Computed values

With LDA, we obtain for PdCoSb4 [P21/c] a density of states N(E) averaged over approximately E_F ± 0.4 eV of 0.515 states/eV per atom.
With r²SCAN, we obtain for tetragonal Ni5SiAs [P4/mmm, #123] a density of states N(E) averaged over approximately E_F ± 0.4 eV of 0.514 states/eV per atom.
With HSE12s, we obtain for the neutral Ge vacancy (site 1 of 3) in tetragonal La2Pd3RuGe4 [P-4m2, #115] (30 atoms per supercell) a density of states N(E) averaged over approximately E_F ± 0.4 eV of 0.392 states/eV per atom.
Calculations on the neutral Co vacancy in rhombohedral VRuCoSi3 [R3m, #160] (24 atoms per supercell) with PBEsol yield a density of states N(E) averaged over approximately E_F ± 0.4 eV of 0.597 states/eV per atom.
Calculations on monoclinic TiPt4S3Se7 [Cm, #8] with rev-vdW-DF2 yield a density of states N(E) averaged over approximately E_F ± 0.4 eV of 0.225 states/eV per atom.
Calculations on the neutral Pd vacancy in orthorhombic TiPtPd [Pnma, #62] (24 atoms per supercell) with HISS yield a density of states N(E) averaged over approximately E_F ± 0.4 eV of 0.452 states/eV per atom.
With TM, we obtain for a Ga atom occupying an Ag lattice site in cubic PtAg3 [Pm-3m, #221] (site fraction 1/24) a density of states N(E) averaged over approximately E_F ± 0.4 eV of 0.268 states/eV per atom.
Calculations on a neutral Ge-on-Co antisite defect in tetragonal Fe6CoGe [P4/mmm, #123] (32 atoms per supercell) with PBEsol yield a density of states N(E) averaged over approximately E_F ± 0.4 eV of 0.881 states/eV per atom, a spin polarization near the Fermi level of -18.17 %, a net spin magnetisation per cell of 54.9 Bohr magnetons and a largest atomic spin magnetic moment of 2.450 Bohr magnetons.
Calculations on Re substituting for Cu in SrCuO2 [Cmcm] (1 in 8) with r²SCAN (remark: doubtful) yield a density of states N(E) averaged over approximately E_F ± 0.4 eV of 0.131 states/eV per atom, a spin polarization near the Fermi level of -10.28 %, a net spin magnetisation per cell of 2.004 Bohr magnetons and a largest atomic spin magnetic moment of 0.514 Bohr magnetons.
Calculations on tetragonal HfPd2Ag [P4/mmm, #123] with r2SCAN+SOC yield a density of states N(E) averaged over approximately E_F ± 0.4 eV of 0.332 states/eV per atom.
With PBEsol, we obtain for rhombohedral Mg2In3 [R-3m, #166] (remark: doubtful: it relaxed to a cell whose proportions differ from the given one's by over 8%) a density of states N(E) averaged over approximately E_F ± 0.4 eV of 0.392 states/eV per atom.
With MS0, we obtain for the neutral O vacancy (next to 2 Ru and 1 W) in orthorhombic RuWO5 [Pmma, #51] (28 atoms per supercell) a density of states N(E) averaged over approximately E_F ± 0.4 eV of 0.195 states/eV per atom.